Computed values

Formula, Space group, Case, Method, "Migration barrier for interstitial H in all three directions, by a learned potential [eV]"
manganese tantalum oxide (Mn4Ta2O9), #165, "ion: H, by: interstitial, directions: 3", a learned potential (on structures that it relaxed and DFT didn't), 0.596